| compound | system | functional | remark | stable charge with the Fermi level at the VBM of amorphous Al2O3 [e] | stable charge with the Fermi level at the CBM of amorphous Al2O3 [e] |
|---|---|---|---|---|---|
| an O vacancy near the interface of amorphous Al2O3 on amorphous SiO2 | 4.1 Å into the amorphous Al2O3 from interface 2, at a site bonded to 3 Al | DFT (r2SCAN) | one site in one model; shallow levels aren't counted; includes a wider rearrangement of the stack; a lower structure may be missing | 2 | 0.00 |